| crystal | case | method | remark | result |
|---|---|---|---|---|
| reaction Mo(N(CH3)2)* → Mo(CH3NCH2)* + H* on Mo(111) | - | harmonic transition-state theory on rev-vdW-DF2 | this method missed its lab check on barriers; the barrier may be too low, as DFT didn't follow the whole path | log10 of the forward rate constant in s⁻¹ (200 °C) 8.1; log10 of the forward rate constant in s⁻¹ (300 °C) 8.9; log10 of the forward rate constant in s⁻¹ (400 °C) 9.5; log10 of the backward rate constant in s⁻¹ (300 °C, per site at unit coverages) 7.5 |
| reaction Ru(acac)2(CO)2* → Ru(acac)2(CO)* + CO* on Ru(0001) precovered with 5.7 NH per nm² | 1.59 nm² cell, acac: acetylacetonate | harmonic transition-state theory on optB88-vdW//rev-vdW-DF2 | the same calculation in rev-vdW-DF2 missed its lab check on clean surfaces' barriers; may be too fast, as any rise to the separated fragments isn't counted | log10 of the forward rate constant in s⁻¹ (200 °C) 11.3; log10 of the forward rate constant in s⁻¹ (300 °C) 11.5; log10 of the forward rate constant in s⁻¹ (400 °C) 11.6 |